Within r2SCAN+U, CoGaB₂O₆ (space group C2/c, no. 15) is found to have a modulus of rigidity of 175 GPa and a Young's modulus of elasticity of 432 GPa.
Within r2SCAN, beta′-CuZn is found to have a modulus of rigidity of 40 GPa and a Young's modulus of elasticity of 110 GPa. In experiments on it, the shear modulus is 36.9 GPa (298 K, Hill average of single-crystal elastic constants, ultrasonic). In experiments on CuZn (bcc), the Young's modulus is 98.067 GPa (polycrystal).
ordered ScTe₀.₈Se₀.₂ (space group I4/mmm, no. 139) was studied in r2SCAN+rVV10, where its modulus of rigidity equals 30 GPa and its Young's modulus of elasticity equals 78 GPa.
Within r2SCAN, Al28Si6P21 (space group P-4m2) is found to have a modulus of rigidity of 48 GPa and a Young's modulus of elasticity of 122 GPa.
BaZnF4 (space group P21/c) was studied in r2SCAN, where its modulus of rigidity equals 23 GPa and its Young's modulus of elasticity equals 61 GPa.
Within r2SCAN, Ac2PdHg (space group Fm-3m) is found to have a modulus of rigidity of 16 GPa and a Young's modulus of elasticity of 43 GPa.
CoGeTe (space group P2₁/c, no. 14) was studied in r2SCAN+rVV10, where its modulus of rigidity equals 85 GPa and its Young's modulus of elasticity equals 205 GPa.
Within PBEsol, ScNbB₂ (space group Amm2, no. 38) is found to have a modulus of rigidity of 156 GPa and a Young's modulus of elasticity of 366 GPa.